DFT results

Al1 Mn3 V2 in No. 123 by r²SCAN (remark: doubtful) -> lowest Γ-point phonon frequency excluding acoustic modes (imaginary reported as negative) 141.5 1/cm
monoclinic hafnium(IV) oxide, -3.6% uniaxial deformation along [100], cell otherwise fixed by r²SCAN -> strain energy per atom 16.67 meV atom⁻¹, σ (uniaxial, tension positive) -12.49 GPa
C2 Ta1 V1 in No. 59 by GGA-PBEsol -> density of states within about 0.2 eV of the Fermi energy 0.452 states/eV per atom, Hill shear modulus 218.7 GPa, isotropic Young's modulus in the Voigt–Reuss–Hill (VRH) scheme 535.8 GPa, Poisson's ratio (Hill) 0.225, polycrystalline longitudinal sound velocity 7.603 km/s, vt (polycrystal) 4.528 km/s
Pb3 S4 Se2 Sn3 in No. 156 by r²SCAN (remark: without LO-TO splitting) -> highest phonon wavenumber at q = 0 (without LO–TO splitting) 234 1/cm
Br2 I3 In1 K4 in No. 12, uniaxial strain ∥ [010]: +3% by r²SCAN+D4 -> V/N 41.6 Å^3/atom
Al2 C1 S1 in No. 122 by WC -> heat of formation -0.60 eV per atom
Au2 In2 Mg1 Sr1 in No. 164 by HSE -> computed band-gap energy 0.00 eV
La3 S4 Sc1 in No. 65 by GGA-PBEsol -> heat of formation -2.14 eV per atom